{"formula": "lithium hexafluoroaurate", "sg": "R-3, #148", "case": "cadmium-for-gold substitution (CdAu), 1 in 4", "xc": "WC", "total spin magnetic moment of the cell [μB]": 3, "highest spin moment of any atom [μB]": 0.385}
{"formula": "ordered Al0.5Ga0.5H3", "sg": "Imma, #74", "xc": "DFT-PBEsol", "reciprocal of the direction-averaged inverse hole effective mass [m₀]": 0.513, "Hill shear modulus [GPa]": 29.96, "VRH-averaged elastic modulus E [GPa]": 68.98, "highest zone-center phonon frequency of the computed cell [cm⁻¹]": 1829, "alloy formation enthalpy from the Fd-3m parent compounds AlH3 and GaH3 [meV/atom]": 12.65, "Voigt-Reuss-Hill Poisson ratio ν_VRH": 0.151}